DFT results

According to r2SCAN+rVV10, a shorted capacitor of polar (Pca21) Hf0.5Zr0.5O2 (111) between Pt(111) electrodes (6 cation planes thick, ordered alloy, fcc Pt strained to fit the film, abrupt single-domain model, polarization counted from cubic fluorite, with W in place of all the outermost cations and 1 O added for each outermost cation at its top interface, polarized away from the top interface) (remark: not checked against measurements; an electrode reconstructed; sensitive to spin; the film became distorted at an interface) has an out-of-plane electric field Ez inside the film (negative if antiparallel to P) of 1.0 MV/cm.
At the RPBE on r2SCAN+rVV10 geometries level, (111)-oriented polar orthorhombic HfO₂ (space group Pca2_1) between short-circuited (0001)-oriented ruthenium electrodes (6 cation planes thick, hcp Ru strained to fit the film, abrupt single-domain model, polarization counted from cubic fluorite, with 1/2 O added and 1/2 H added for each outermost cation at its top interface, polarized toward the top interface) (remark: not checked against measurements) shows an out-of-plane electric field Ez inside the film (negative if antiparallel to P) of 1.4 MV/cm.